| crystal | method | result | expt. |
|---|---|---|---|
| tetragonal Heusler SnFeRh2 | vdW-DF-cx | E_form -0.28 eV/atom | - |
| portlandite (CaO2H2) | r2SCAN0 | lattice parameter along the a axis 3.573 Å; c 4.852 Å | a = 3.59, c = 4.92 Å (CdI2 type) |